Compound & Space group & System & Theory & Work function Φ [eV] \\
\hline
(11$\bar{2}$0)-oriented Ta$_2$W$_2$CN$_3$ surface & P3m1 & 5.8 Å film & PBEsol & 4.61 \\
Ir & - & (111) slab, about 11 Å thick, with Rh for the outermost Ir & r2SCAN & 5.07 \\
CrHf2CN2 & P3m1 & (11-20) surface, 4.8 Å film & PBEsol & 3.62 \\
Ir2GaPb & P-6m2 & (11-20) surface, 5.9 Å film & optB88-vdW & 4.88 \\